clean α-Al2O3(1-102) surface, etch step *OH + *OH → *O + H2O(g) (H2O forming from OH and a neighbouring OH; once the site has reacted with 2 HF), 1.22 nm² surface cell | transition-state theory on rev-vdW-DF2//r2SCAN+rVV10 (remark: not checked against measurements; the initial surface may have a lower form; the products lie above the transition state) | log10 of the first-order rate constant (s⁻¹) for crossing the reaction barrier at 25 °C: -11.0 | log10 of the first-order rate constant (s⁻¹) for crossing the reaction barrier at 250 °C: -0.4 | log10 of the first-order rate constant (s⁻¹) for crossing the reaction barrier at 600 °C: 5.3
SiO2 (amorphous, OH coverage 4.1 nm⁻²), reaction O-H* + O-GaCl2* → (O)2GaCl* + HCl (later ligand exchange; following O-H* + GaCl3 → O-GaCl2* + HCl; the grafted Ga is bonded to one O and one OH of the surface), 1.45 nm² supercell | transition-state theory on HSE06-D3(BJ)//r2SCAN+rVV10 (remark: r2SCAN+rVV10 missed its lab check on barriers; one patch of a glass that a learned potential made; the products lie above the transition state) | log10 of the first-order rate constant for barrier crossing in 1/s at 100 °C: -5.4 | log10 of the first-order rate constant for barrier crossing in 1/s at 200 °C: -1.4 | log10 of the first-order rate constant for barrier crossing in 1/s at 300 °C: 1.2 | log10 of the first-order rate constant for barrier crossing in 1/s at 400 °C: 3.0
otherwise clean silicon (001) surface with (2×1) terraces separated by rebonded SB steps, reaction SiH2CH3* → SiH2* + CH3* (decomposition of an adsorbed fragment; the group's CH3 moves to a surface Si atom that is two bonds from its site, and its Si atom bonds to a surface Si atom that is bonded to its site) at two neighbouring rebonded atoms at a step's foot (Si-SiH2CH3 and Si-H), 4.73 nm² surface cell | transition-state theory on HSE06-D3(BJ)//r2SCAN+rVV10 (remark: r2SCAN+rVV10 missed its lab check on barriers; a bare dimer is flat rather than buckled in some state; its electronic state is in doubt; the steps were kept buckled, though a level form with spins is lower in some methods) | log k (base 10, s⁻¹), 400 °C: 2.2 | log k (base 10, s⁻¹), 600 °C: 4.4 | log k (base 10, s⁻¹), 800 °C: 5.8 | log k (base 10, s⁻¹), 1000 °C: 6.7
ZnF2 surface with (110) orientation, ligand transfer F* + NbCl5 → Cl* + NbFCl4, which hands Cl to a top Zn atom (originally bonded to 5 F), 1.65 nm² surface cell | transition-state theory on rev-vdW-DF2//r2SCAN+rVV10 (remark: r2SCAN+rVV10 missed its lab check on barriers; a higher saddle may lie on the way; a lower path may exist; the products lie above the transition state; the saddle may be that of another motion) | log10 k (k in s⁻¹) at 150 °C, starting from the adsorbed state: 6.0 | log10 k (k in s⁻¹) at 250 °C, starting from the adsorbed state: 7.3 | log10 k (k in s⁻¹) at 350 °C, starting from the adsorbed state: 8.1
otherwise Cl-covered Ge(001)-2×1, reaction SbH3(g) → SbH2* + H* (dissociative adsorption) at the two atoms of one dimer (bare Ge and bare Ge), 2.56 nm² cell | transition-state theory on r2SCAN+rVV10 (remark: this method missed its lab check on barriers) | log10 k (s⁻¹) for barrier crossing from the adsorbed state, 300 °C: 6.9 | log10 k (s⁻¹) for barrier crossing from the adsorbed state, 400 °C: 7.8 | log10 k (s⁻¹) for barrier crossing from the adsorbed state, 500 °C: 8.4
OH-terminated β-Ga2O3(010) with 5.8 terminal OH/nm² plus 5.8 bridging OH/nm², reaction OH* + H2S → SH* + H2O (surface group's replacement), 1.37 nm² surface cell | transition-state theory on rev-vdW-DF2//r2SCAN+rVV10 (remark: not checked against measurements; the barrier may be largely the molecule's release from another site; the products lie above the transition state) | log10 k (s⁻¹) for barrier crossing from the adsorbed state, 300 °C: 10.1 | log10 k (s⁻¹) for barrier crossing from the adsorbed state, 400 °C: 10.5
bare Pt(111), reaction ZnEt* → Zn* + Et* (further dissociation; following ZnEt2 → ZnEt* + Et*; the grafted Zn is bonded to three Pt of the surface), 1.07 nm² cell | transition-state theory on rev-vdW-DF2//r2SCAN+rVV10 (remark: not checked against measurements; its electronic state is in doubt) | log k (base 10, s⁻¹), 100 °C: 3.0 | log k (base 10, s⁻¹), 200 °C: 4.9 | log k (base 10, s⁻¹), 300 °C: 6.2 | log k (base 10, s⁻¹), 400 °C: 7.1
β-Si3N4(10-10) with 4.5 NH2 and 4.5 NH per nm², etch step (*N)3Si(NH2) + HF(g) + H2O(g) → (*N)3SiF + H2O(g) + NH3(g) (HF replacing NH2, with H2O as the proton's relay), 1.32 nm² cell | transition-state theory on r2SCAN+rVV10 (remark: this method missed its lab check on barriers; a proton is already shared or passed in the adsorbed state) | log₁₀ of the surface reaction rate constant k (s⁻¹) from the adsorbed state at 25 °C: -0.5 | log₁₀ of the surface reaction rate constant k (s⁻¹) from the adsorbed state at 250 °C: 5.7 | log₁₀ of the surface reaction rate constant k (s⁻¹) from the adsorbed state at 600 °C: 9.2
hydroxylated hexagonal La2O3(0001), with 10.0 OH per nm², reaction OH* + phenol → OPh* + H2O (surface group's replacement), 1.20 nm² cell | transition-state theory on rev-vdW-DF2//r2SCAN+rVV10 (remark: not checked against measurements; a barrierless path may exist; a higher saddle may lie on the way; the product isn't quite the equation's; the products lie above the transition state; the saddle covers only a later part of the step) | log10 of the rate coefficient in s⁻¹ for the barrier crossing out of an intermediate at 100 °C: 11.3 | log10 of the rate coefficient in s⁻¹ for the barrier crossing out of an intermediate at 200 °C: 11.5 | log10 of the rate coefficient in s⁻¹ for the barrier crossing out of an intermediate at 300 °C: 11.6 | log10 of the rate coefficient in s⁻¹ for the barrier crossing out of an intermediate at 400 °C: 11.7
fluorinated rutile SnO2(110) surface with F coverage of 9.3 nm⁻², ligand transfer F* + AlCl2(CH3) → Cl* + AlFCl(CH3), which hands Cl to a top Sn atom (originally bonded to 5 O and 1 F), 1.29 nm² surface cell | transition-state theory on HSE06-D3(BJ)//r2SCAN+rVV10 (remark: r2SCAN+rVV10 missed its lab check on barriers; a lower path may exist; sensitive to the slab's thickness; the products lie above the transition state) | log10 k (k in s⁻¹) at 150 °C, starting from the adsorbed state: 8.7 | log10 k (k in s⁻¹) at 250 °C, starting from the adsorbed state: 9.4 | log10 k (k in s⁻¹) at 350 °C, starting from the adsorbed state: 9.8
LaF3 surface with (0001) orientation, ligand transfer F* + AlCl2(CH3) → Cl* + AlFCl(CH3), which hands Cl to a top La atom (originally bonded to 9 F), 1.33 nm² surface cell | transition-state theory on RPBE//r2SCAN+rVV10 (remark: r2SCAN+rVV10 missed its lab check on barriers; a higher saddle may lie on the way; a lower path may exist; other bonds change too) | log10 k (k in s⁻¹) at 150 °C, starting from the adsorbed state: 0.1 | log10 k (k in s⁻¹) at 250 °C, starting from the adsorbed state: 2.4 | log10 k (k in s⁻¹) at 350 °C, starting from the adsorbed state: 4.0
otherwise adsorbate-free GaN(10-10) surface, reaction H* + H* → H2(g) (recombinative desorption) at two top atoms that face each other across a trough (Ga-H and N-H), 1.32 nm² surface cell | transition-state theory on rev-vdW-DF2//r2SCAN+rVV10 (remark: r2SCAN+rVV10 missed its lab check on barriers) | log k (base 10, s⁻¹), 700 °C: 6.7 | log k (base 10, s⁻¹), 900 °C: 7.8 | log k (base 10, s⁻¹), 1100 °C: 8.6